Simulation summary

crystal	space group	method	result
V2RhSrO8	P-3m1	r²SCAN	Im ε_inter at ħω = 0.5 eV 10; Im ε_inter at ħω = 0.75 eV 0.39; Im ε_inter at ħω = 1 eV 0.19; Im ε_inter at ħω = 1.25 eV 1.1; Im ε_inter at ħω = 1.5 eV 1.9; Im ε_inter at ħω = 2 eV 0.84
Hg4Pd	Im-3m	r²SCAN	Im ε_inter at ħω = 3 eV 7.0; Im ε_inter at ħω = 5 eV 4.6
LaMg9Pd2	I41/amd	r²SCAN	Im ε_inter at ħω = 0.5 eV 120; Im ε_inter at ħω = 0.75 eV 57; Im ε_inter at ħω = 1 eV 44; Im ε_inter at ħω = 1.25 eV 31; Im ε_inter at ħω = 1.5 eV 26; Im ε_inter at ħω = 2 eV 13
Ba3Mg2Au4Ga2	P-3m1	r²SCAN	Im ε_inter at ħω = 3 eV 3.1; Im ε_inter at ħω = 5 eV 5.8
LaGe5	Immm	r²SCAN	Im ε_inter at ħω = 0.5 eV 53; Im ε_inter at ħω = 0.75 eV 42; Im ε_inter at ħω = 1 eV 38; Im ε_inter at ħω = 1.25 eV 41; Im ε_inter at ħω = 1.5 eV 39; Im ε_inter at ħω = 2 eV 31
Cu4Mg3Sc2	P-3m1	r²SCAN	Im ε_inter at ħω = 0.5 eV 78; Im ε_inter at ħω = 0.75 eV 40; Im ε_inter at ħω = 1 eV 32; Im ε_inter at ħω = 1.25 eV 21; Im ε_inter at ħω = 1.5 eV 16; Im ε_inter at ħω = 2 eV 9.7
AuTeSe	P3m1	r2SCAN+rVV10	Im ε_inter at ħω = 3 eV 4.5; Im ε_inter at ħω = 5 eV 3.7
BaNi2Ge	Pmmn	r²SCAN	Im ε_inter at ħω = 0.5 eV 19; Im ε_inter at ħω = 0.75 eV 21; Im ε_inter at ħω = 1 eV 28; Im ε_inter at ħω = 1.25 eV 20; Im ε_inter at ħω = 1.5 eV 20; Im ε_inter at ħω = 2 eV 14
Pd3AuB	Amm2	r²SCAN	Im ε_inter at ħω = 3 eV 9.3; Im ε_inter at ħω = 5 eV 7.0
PdIr3Si4	Pm	r²SCAN	Im ε_inter at ħω = 0.5 eV 12; Im ε_inter at ħω = 0.75 eV 7.7; Im ε_inter at ħω = 1 eV 8.0; Im ε_inter at ħω = 1.25 eV 8.4; Im ε_inter at ħω = 1.5 eV 8.7; Im ε_inter at ħω = 2 eV 13
Sr2Pd3CuZn4	P-4m2	r²SCAN	Im ε_inter at ħω = 0.5 eV 56; Im ε_inter at ħω = 0.75 eV 61; Im ε_inter at ħω = 1 eV 44; Im ε_inter at ħω = 1.25 eV 24; Im ε_inter at ħω = 1.5 eV 23; Im ε_inter at ħω = 2 eV 11
Ga2PdSr2	C2/m	r²SCAN	Im ε_inter at ħω = 3 eV 6.3; Im ε_inter at ħω = 5 eV 3.4